According to r²SCAN, CaAg3F12 (R-3c) has a states at the Fermi level of 0.79 per eV per atom. According to r²SCAN, BiSn$_{3}$Mg$_{4}$Sr$_{2}$ (P$\bar{4}$m2, #115) has an interband ε2 (0.5 eV) of 10, an interband ε2 (0.75 eV) of 7.9, an interband ε2 (1 eV) of 4.4, an interband ε2 (1.25 eV) of 4.2, an interband ε2 (1.5 eV) of 7.2 and an interband ε2 (2 eV) of 17.